Computed values

MACE-MPA-0 (machine-learned potential) gives goethite (HFeO$_{2}$) in Pnma (+1.5% axial strain along [100] at fixed cross-section) a strain energy of 1.371 meV/atom and a stress along the uniaxial loading direction (positive for tension) of 3.170 GPa.

PBEsol predicts that In5PAs4 in R3m has an atomic volume of 27.7 Å³/atom.